rhombohedral In2BiRbI6 in R3 was studied in MACE-MPA-0 (machine-learned potential), where its atomic volume equals 51 A^3/atom. hexagonal Ga3NiPt2Y3 in P-62m was studied in PET-OMat-S (machine-learned potential), where its atomic volume equals 19 A^3/atom.